First-principles data

Compound & Symmetry & Case & Theory & Remark & Result \\
\hline
Cs$_2$YbBrCl$_3$ & Cmcm, no. 63 & - & PBEsol & - & shear modulus (Hill average) 9.61 GPa; Young's modulus (Hill average) 24.96 GPa; highest zone-centre vibration of the computed cell 280.9 cm⁻¹; energy relative to the Immm order -32.02 meV/atom; Poisson's ratio (Hill average) 0.299; longitudinal speed of sound in a polycrystal 2.797 km/s \\
CrIr & P4/mmm, no. 123 & - & MACE-MPA-0 (machine-learned potential) & - & shear modulus (Hill average) 176.9 GPa; Young's modulus (Hill average) 427.8 GPa; elastic constant C11 483.5 GPa; elastic constant C12 69.70 GPa; elastic constant C13 158.1 GPa; elastic constant C33 473.3 GPa \\
Sr2CuPBi & P21/m & - & MACE-MPA-0 (machine-learned potential) & - & shear modulus (Hill average) 14.13 GPa; Young's modulus (Hill average) 36.06 GPa; Poisson's ratio (Hill average) 0.276; longitudinal speed of sound in a polycrystal 2.967 km/s; transverse speed of sound in a polycrystal 1.650 km/s; elastic Debye temperature 174.8 K \\
InMnVF$_6$ & P$\bar{3}$1c, no. 163 & - & PET-OMat-S (machine-learned potential) & - & shear modulus (Hill average) 13.32 GPa; Young's modulus (Hill average) 34.94 GPa; highest zone-centre vibration of the computed cell 527.3 cm⁻¹; energy relative to the P312 order -0.127 meV/atom; Poisson's ratio (Hill average) 0.312; longitudinal speed of sound in a polycrystal 3.734 km/s \\
CrNi$_7$ & P4/mmm, no. 123 & - & MEAM (force field) & - & shear modulus (Hill average) 85.15 GPa; Young's modulus (Hill average) 221.7 GPa; elastic constant C11 328.5 GPa; elastic constant C12 78.05 GPa; elastic constant C13 153.0 GPa; elastic constant C33 251.6 GPa \\
Mg$_4$PdHg$_2$ & R$\bar{3}$m, no. 166 & lattice fixed to that of Mg$_4$PdZn$_2$ & MACE-MPA-0 (machine-learned potential) & - & shear modulus (Hill average) 28.01 GPa; Young's modulus (Hill average) 75.79 GPa; elastic constant C11 129.6 GPa; elastic constant C12 74.28 GPa; elastic constant C13 56.72 GPa; elastic constant C33 137.4 GPa \\
ordered Rb$_{1.5}$K$_{0.5}$CuP & Pm, no. 6 & - & PET-MAD-S 1.6+D3(BJ) (machine-learned potential) & - & shear modulus (Hill average) 12.09 GPa; Young's modulus (Hill average) 31.35 GPa; Poisson's ratio (Hill average) 0.297; longitudinal speed of sound in a polycrystal 3.384 km/s; transverse speed of sound in a polycrystal 1.820 km/s; elastic Debye temperature 200.3 K \\
C$_5$H$_3$I$_2$N & Fmm2, no. 42 & - & r2SCAN+D3(BJ) & - & shear modulus (Hill average) 4.44 GPa; Young's modulus (Hill average) 11.65 GPa; Poisson's ratio (Hill average) 0.312 \\
Ba$_2$HfO$_4$ & I4/mmm, no. 139 & under 15 GPa pressure & r²SCAN & - & shear modulus (Hill average) 65.74 GPa; Young's modulus (Hill average) 176.9 GPa; elastic constant C11 363.0 GPa; elastic constant C12 104.6 GPa; elastic constant C13 113.5 GPa; elastic constant C44 30.98 GPa \\
HgZnSeTe & Pmm2 & - & SevenNet-l3i5 (machine-learned potential) & - & shear modulus (Hill average) 14.96 GPa; Young's modulus (Hill average) 40.09 GPa; Poisson's ratio (Hill average) 0.340; longitudinal speed of sound in a polycrystal 3.069 km/s; transverse speed of sound in a polycrystal 1.512 km/s; elastic Debye temperature 162.7 K \\
K$_2$TlBr$_3$ & Immm, no. 71 & - & r²SCAN & - & shear modulus (Hill average) 7.86 GPa; Young's modulus (Hill average) 20.45 GPa; Poisson's ratio (Hill average) 0.301; longitudinal speed of sound in a polycrystal 2.643 km/s; transverse speed of sound in a polycrystal 1.409 km/s \\
anti-Ruddlesden-Popper Sr4Sb2O & I4/mmm & - & MACE-MPA-0 (machine-learned potential) & - & shear modulus (Hill average) 26.60 GPa; Young's modulus (Hill average) 65.65 GPa; elastic constant C11 81.10 GPa; elastic constant C12 19.91 GPa; elastic constant C13 22.48 GPa; elastic constant C33 78.50 GPa \\
PbZrO$_3$ & R$\bar{3}$, no. 148 & - & r²SCAN & - & shear modulus (Hill average) 23.79 GPa; Young's modulus (Hill average) 59.10 GPa; elastic constant C11 164.3 GPa; elastic constant C12 67.43 GPa; elastic constant C13 20.42 GPa \\
ordered Hf$_{0.5}$Ti$_{1.5}$CN & Pmmm, no. 47 & - & GFN1-xTB (tight binding) & - & shear modulus (Hill average) 122.0 GPa; Young's modulus (Hill average) 307.9 GPa; Poisson's ratio (Hill average) 0.262; longitudinal speed of sound in a polycrystal 6.993 km/s; transverse speed of sound in a polycrystal 3.970 km/s; elastic Debye temperature 609.2 K \\
YTi$_3$N$_4$ & P6$_3$/mmc, no. 194 & - & MACE-MPA-0 (machine-learned potential) & - & shear modulus (Hill average) 151.3 GPa; Young's modulus (Hill average) 374.1 GPa; elastic constant C11 424.4 GPa; elastic constant C12 132.4 GPa; elastic constant C13 140.3 GPa; elastic constant C33 451.8 GPa \\
Zn2In2GaGe & P-1 & P-1 order with 67% unlike pairs & PET-OMAD-S (machine-learned potential) & - & shear modulus (Hill average) 12.81 GPa; Young's modulus (Hill average) 35.70 GPa; highest zone-centre vibration of the computed cell 183.3 cm⁻¹; Poisson's ratio (Hill average) 0.394; longitudinal speed of sound in a polycrystal 3.204 km/s; transverse speed of sound in a polycrystal 1.340 km/s \\
V$_4$Ga$_2$GeC & P$\bar{3}$m1, no. 164 & - & SevenNet-l3i5 (machine-learned potential) & - & shear modulus (Hill average) 43.99 GPa; Young's modulus (Hill average) 121.2 GPa; elastic constant C11 204.9 GPa; elastic constant C12 130.9 GPa; elastic constant C13 141.4 GPa; elastic constant C33 274.2 GPa \\
GeGaBiSe & P3m1, no. 156 & - & rev-vdW-DF2 & - & shear modulus (Hill average) 17.36 GPa; Young's modulus (Hill average) 44.05 GPa; elastic constant C11 76.19 GPa; elastic constant C12 21.69 GPa; elastic constant C13 21.94 GPa; elastic constant C33 30.65 GPa \\
In4AlP5 & I-4m2 & - & PET-OMat-S (machine-learned potential) & - & shear modulus (Hill average) 33.99 GPa; Young's modulus (Hill average) 86.33 GPa; elastic constant C11 114.6 GPa; elastic constant C12 25.59 GPa; elastic constant C13 47.68 GPa; elastic constant C33 91.97 GPa \\
Sc$_2$In$_3$AlN$_6$ & P3m1, no. 156 & - & SevenNet-l3i5 (machine-learned potential) & - & shear modulus (Hill average) 90.20 GPa; Young's modulus (Hill average) 233.7 GPa; elastic constant C11 319.5 GPa; elastic constant C12 138.3 GPa; elastic constant C13 113.8 GPa; elastic constant C33 343.7 GPa \\
BaBF$_5$ & Pmn2$_1$, no. 31 & - & SevenNet-0 (machine-learned potential) & - & shear modulus (Hill average) 18.06 GPa; Young's modulus (Hill average) 47.54 GPa; Poisson's ratio (Hill average) 0.316; longitudinal speed of sound in a polycrystal 4.088 km/s; transverse speed of sound in a polycrystal 2.120 km/s; elastic Debye temperature 290.7 K \\
MnAl$_2$PbO$_6$ & R3, no. 146 & - & MACE-MPA-0 (machine-learned potential) & not the ground state & shear modulus (Hill average) 54.91 GPa; Young's modulus (Hill average) 147.7 GPa; elastic constant C11 267.2 GPa; elastic constant C12 141.9 GPa; elastic constant C13 98.47 GPa; elastic constant C33 232.5 GPa \\
MoFeGa & I4mm, no. 107 & - & PET-OMat-S (machine-learned potential) & - & shear modulus (Hill average) 90.71 GPa; Young's modulus (Hill average) 233.4 GPa; elastic constant C11 287.7 GPa; elastic constant C12 116.3 GPa; elastic constant C13 146.9 GPa; elastic constant C33 245.0 GPa \\
K$_5$AuAs$_2$ & R$\bar{3}$m, no. 166 & - & PBEsol & - & shear modulus (Hill average) 8.14 GPa; Young's modulus (Hill average) 21.50 GPa; elastic constant C11 35.89 GPa; elastic constant C12 17.37 GPa; elastic constant C13 5.74 GPa \\
Rb$_2$SiH$_6$ & Fm$\bar{3}$m, no. 225 & lattice fixed to that of Cs$_2$SiH$_6$ & PBEsol & - & shear modulus (Hill average) 8.13 GPa; Young's modulus (Hill average) 19.12 GPa; elastic constant C11 21.72 GPa; elastic constant C12 3.85 GPa; elastic constant C44 7.64 GPa \\
Mg5Zn & Amm2 & - & PET-OMAD-S (machine-learned potential) & - & shear modulus (Hill average) 17.84 GPa; Young's modulus (Hill average) 46.47 GPa; Poisson's ratio (Hill average) 0.302; longitudinal speed of sound in a polycrystal 5.013 km/s; transverse speed of sound in a polycrystal 2.668 km/s; elastic Debye temperature 323.6 K \\
CdZn$_2$SeTe$_2$ & P3m1, no. 156 & - & PBEsol & - & shear modulus (Hill average) 19.99 GPa; Young's modulus (Hill average) 52.84 GPa; elastic constant C11 78.39 GPa; elastic constant C12 34.15 GPa; elastic constant C13 32.33 GPa; elastic constant C33 90.24 GPa \\
HfNb3Si2Ge2 & Pm & - & PET-MAD-S 1.6 (machine-learned potential) & - & shear modulus (Hill average) 80.23 GPa; Young's modulus (Hill average) 206.2 GPa; Poisson's ratio (Hill average) 0.285; longitudinal speed of sound in a polycrystal 5.637 km/s; transverse speed of sound in a polycrystal 3.090 km/s; elastic Debye temperature 404.8 K \\
K2PdS2 & Cmc21 & - & PBEsol & - & shear modulus (Hill average) 14.40 GPa; Young's modulus (Hill average) 38.17 GPa; energy relative to the Immm structure 16.29 meV/atom; Poisson's ratio (Hill average) 0.325; longitudinal speed of sound in a polycrystal 4.045 km/s \\
Bi$_2$SSe$_2$ & R3m, no. 160 & - & rev-vdW-DF2 & - & shear modulus (Hill average) 21.91 GPa; Young's modulus (Hill average) 54.51 GPa; elastic constant C11 84.59 GPa; elastic constant C12 24.31 GPa; elastic constant C13 21.68 GPa \\
layered perovskite K$_2$MnF$_4$ & - & - & r²SCAN & - & shear modulus (Hill average) 20.62 GPa; Young's modulus (Hill average) 54.38 GPa; elastic constant C11 94.95 GPa; elastic constant C12 22.97 GPa; elastic constant C13 30.72 GPa; elastic constant C33 91.46 GPa \\
CeCuPO & R$\bar{3}$m, no. 166 & - & MACE-MPA-0 (machine-learned potential) & - & shear modulus (Hill average) 59.55 GPa; Young's modulus (Hill average) 152.8 GPa; elastic constant C11 184.0 GPa; elastic constant C12 70.57 GPa; elastic constant C13 84.27 GPa; elastic constant C33 217.5 GPa \\